First-principles data

We ran DFT-r2SCAN on calcium iridate [P6₃22] (at 4 GPa) and found that its lattice parameter a is 5.401 angstrom, its lattice constant c is 5.170 angstrom, its theoretical density is 7.126 g/cm3, its average nearest-neighbor distance is 2.079 angstrom, its min. Ir–1NN distance is 2.015 angstrom and its d_max from Ir to its first coordination shell is 2.015 angstrom.

We ran DFT-r2SCAN on ordered Hf₀.₅Zr₀.₅Pt₆In [I4/mmm] (under biaxial strain of +3% in the (110) plane) and found that its lattice parameter a is 5.674 angstrom, its lattice constant c is 16.48 angstrom, its theoretical density is 17.82 g/cm3, its average nearest-neighbor distance is 2.803 angstrom, its min. In–1NN distance is 2.837 angstrom and its d_max from In to its first coordination shell is 2.959 angstrom.